RaPbSe2 (R-3m)
functional: SOGGA
electron effective mass: 0.21 m_e

Cs3SO4F (P-43m, #215)
functional: MS2
remark: doubtful
hole eff. mass (directional harmonic avg.): 3.081 m_e